Computed values

- C11H14Cl3NO3 (P21): hybrid DFT (HSE06) calculated E_gap 5.40 eV
- NaLiNpO4 (Imma): hybrid DFT (HSE06) calculated E_gap 3.59 eV
- NbMnP2 (Pnma): DFT (r2SCAN) calculated E_gap 0.00 eV
- NaBeVSe3 (Cmcm): hybrid DFT (HSE06) calculated E_gap 1.04 eV
- C7H7BrN2O (P-1): hybrid DFT (HSE06) calculated E_gap 3.47 eV
- Rb2CaHfTe4 (P2/m): hybrid DFT (HSE06) calculated E_gap 1.00 eV
- Ca2AgAu4Si3 (P-4m2): DFT (r2SCAN) calculated E_gap 0.00 eV
- TlPb2YCl8 (P2/m): hybrid DFT (HSE06) calculated E_gap 4.02 eV